When the (11-20) surface of CdPb (space group P-6m2) (5.1 Å film) is calculated with PW91 (remark: doubtful), the density of states within about 0.2 eV of the Fermi level is 0.500 states/eV per atom.
When the (0001) facet of rhombohedral Sc2O3 (space group R-3c, no. 167) (7.1 Å thick film) is calculated with SevenNet-l3i5 (machine-learned potential), the surface energy is 1.2 J/m².
We ran DFT (PBE) on the (100) facet of rutile GeO2 (space group P4_2/mnm, no. 136) (6.7 Å thick film) and found that its ionization potential is 8.4 eV.
When orthorhombic In5P2As3 (space group Imm2, no. 44) is calculated with PET-OMat-S (machine-learned potential), the bulk modulus is 52 GPa.
When the (010) facet of monoclinic ScIn2AlN4 (space group Cm, no. 8) (8.5 Å thick film) is calculated with DFT (r2SCAN), the electron affinity is 3.5 eV.
We ran DFT (PBE) on the (100) facet of tetragonal PtBi2 (space group I4/mmm, no. 139) (5.1 Å thick film) and found that its work function is 3.8 eV.
When the neutral point defect V_Hf (next to 1 S and 5 Se) in a sheet of HfSSe (27 atoms/cell) is calculated with DFT-LDA (remark: doubtful), the ionization potential is 6.1 eV.
We ran HSE06@PBE on an isolated sheet of orthorhombic Ge2NBr (space group Pmn2_1, no. 31) (number of layers: 1) and found that its calculated smallest direct gap is 1.700 eV.
We ran DFT (PBEsol) on monoclinic Sn3S2Se4 (space group Cm, no. 8) and found that its mean electron effective mass is 0.28 electron masses.
We ran DFT (r2SCAN) on the (100) facet of cristobalite-like BAsO4 (4.6 Å thick film) and found that its ionization potential is 6.8 eV.
We ran SCAN on the (111) facet of antifluorite Li2Se (6.9 Å thick film) and found that its surface energy is 0.3 J/m².
We ran SevenNet-l3i5 (machine-learned potential) on monoclinic Mg3Al2Si3N8 (space group Pm, no. 6) and found that its shear modulus (Hill average) is 93.57 GPa, its Young's modulus (Hill average) is 237.3 GPa and its highest zone-centre vibration of the computed cell is 1015 cm⁻¹.